Crystal, Symmetry, System, Theory, Remark, Result
gaseous VCl3(NiPr2)⁺, -, "singlet, cation of: trichloro(diisopropylamido)vanadium", ωB97X-D3(BJ), the ion is at best metastable, largest Cl-V-N angle 110 degrees
tetragonal germanium dioxide, -, "Ge-site Ir (Ir_Ge), best-case growth conditions for incorporation, μ_Ir = -0.66 eV and μ_Ge = -3.25 eV with the elemental standard states as zero", r2SCAN with HSE06 band edges, the defect may not keep this charge in a larger cell; not checked against measurements, formation energy with Fermi level at valence band top (charge +3) -1.40 eV
amorphous InGaO_x (In/Ga = 1/1), -, defects: none, HSE06 ΔSCF on r2SCAN geometries, such values missed their lab check; a learned potential made the glass, "change in the mean binding-energy difference O 1s less In 3d (relative to crystalline In2O3, highest of 8 quenched samples) 0.19 eV; scatter (1σ) of the change in the mean binding-energy difference O 1s less In 3d (over 8 quenched samples) 0.06 eV"
F diffusion along the coincidence interface of Rh(111) with bcc Ta(110), -, "coincidence lattice with 6:5 surface cells, θ = 19.5°, ε(Ta) = -0.4%, -2.4%", RPBE, the same calculation in r2SCAN missed its lab check; an idealized interface; the defect probably lies lower away from the interface, energy of the interstitial F above the most stable state of F there 0.62 eV
surface reaction IrCl(CO)₃(ads) + Si(ads) → Ir(CO)₃(ads) + SiCl(ads) on Ir(111) bearing 7.8 preadsorbed Si per nm², -, surface cell area 1.03 nm², r2SCAN+rVV10//rev-vdW-DF2, "the same calculation in rev-vdW-DF2 missed its lab check on clean surfaces' barriers; a bond is so stretched that an adsorbate may be little more than its pieces; it may split as it lands; the barrier may be far too high, as the path may not begin at the reactant's lowest pose; only an estimate, as no saddle converged", activation barrier from the separately adsorbed reactants 0.85 eV
reaction Sc(Me-amd)Cp2* → Sc(CH3NC(CH3)NCH2)Cp2* + H* on Al/Sc-terminated Al3Sc(111) precovered with 2.5 CH3CH(CH2)CH3 per nm², -, "2.03 nm² cell, Me-amd: N,N'-dimethylacetamidinate", harmonic transition-state theory on RPBE//rev-vdW-DF2, "any barrier to entering the layer is left out; may be too fast, as any rise to the separated fragments isn't counted", "log10 of the reaction probability per collision from the gas (300 °C, if the layer doesn't block it) -24.9"
S_O near the amorphous HfO₂/WS₂ monolayer heterointerface, -, "3.0 Å into the amorphous HfO2 from interface 1, at a site bonded to 3 Hf, Fermi level at the VBM of monolayer WS2, against orthorhombic S8 and O2 molecules", HISS, one site in one model; includes a wider rearrangement of the stack; not checked against measurements, formation energy (charge +1) 4.70 eV
diffusion of the pair of substitutional C and a vacancy on Si sites along the (103)[010] symmetric tilt grain boundary in C11b WSi2, -, -, r2SCAN, not checked against measurements, "migration barrier (along [010]) 2.23 eV; migration barrier (along [-301]) 3.41 eV; migration barrier in the easiest direction minus the bulk's 0.50 eV; migration barrier in the easiest direction minus the bulk's, plus the segregation energy -2.12 eV"
cubic silicon, Fd-3m, "Re_Si at the 90° Shockley partial, Burgers vector 1/6⟨112⟩, line along ⟨110⟩, glide plane (111), core structure: glide set, with the double-period reconstruction, one defect per 15.4 Å of line", r2SCAN, -, "distance from Re to its nearest atom (in the bulk, charge -1) 2.34 Å; Löwdin charge of Re (in the bulk, charge -1) 0.06 e"
tetragonal dititanium nitride, P4₂/mnm, N-site Zn (Zn_N), r2SCAN, not checked against measurements, solution energy (against bulk Zn and N2) 7.41 eV
polar orthorhombic (Pca21) HfO2 with Ba on 3.12% of the cation sites and W on 3.12% of the cation sites, -, "stress-free, one quasi-random Hf30BaWO64 cell, single domain, axis 1 the long one and 3 along the polarization as counted from fluorite", HSE06, not checked against measurements, piezoelectric constant e33 -1.74 C/m²; piezoelectric constant e31 -3.19 C/m²; piezoelectric constant e32 -1.67 C/m²; piezoelectric constant e15 -0.47 C/m²; piezoelectric constant e24 0.54 C/m²
Si₂H₆ on Si/Ti-terminated Ti₅Si₃(0001), -, -, rev-vdW-DF2, the program warned about an electronic state, zero-point energy change on adsorption -0.02 eV; work function change on adsorption (one adsorbate per 1.44 nm²) 0.15 eV; highest harmonic wavenumber of the adsorbate 2155 cm-1
amorphous In-Ga oxide (In:Ga = 1:5), -, "O atom (bonded to 4 Ga; 3.03 Å from the defect) at an O vacancy (charge 0; the missing O was bonded to 3 Ga; nearest metals Ga at 1.4 Å, Ga at 1.7 Å, Ga at 2.8 Å, Ga at 3.1 Å and Ga at 3.3 Å)", r2SCAN, "such values missed their lab check; a learned potential made the glass; includes a lasting rearrangement of the glass; the sign means little, as η is near 1", quadrupole coupling C_Q of ¹⁷O 2.70 MHz; field-gradient asymmetry η 0.93
β-phase ZrF₄(-111), -, "ligand transfer F* + Ga(NMe2)3 → NMe2* + GaF(NMe2)2, which hands NMe2 to a top Zr atom (originally bonded to 6 F), 1.80 nm² surface cell", rev-vdW-DF2//r2SCAN+rVV10, r2SCAN+rVV10 missed its lab check on barriers; a higher saddle may lie on the way; a lower path may exist; a more strongly bound state lies off this path, "overall barrier (largest rise from any state to a later one, desorption included) 1.35 eV"
"bare, unpassivated (110) GaAs", -, "C atom (bonded to 2 F and C, and to As of the surface) of intact adsorbed hexafluorobutadiene, coverage = 0.74/nm2", r2SCAN ΔSCF on r2SCAN+rVV10 geometries, not checked against measurements, core-level C 1s binding-energy shift (relative to C bonded to 2 F and C in gaseous C4F6) -2.04 eV; initial-state part of the C 1s shift (relative to C bonded to 2 F and C in gaseous C4F6) 0.13 eV; final-state (screening) part of the C 1s shift (relative to C bonded to 2 F and C in gaseous C4F6) -2.17 eV
rock-salt MgO with 8 Cd for Mg in 16 formula units, -, "one quasi-random cell, stress-free, space group P1", LDA, not checked against measurements, calculated band gap 0.63 eV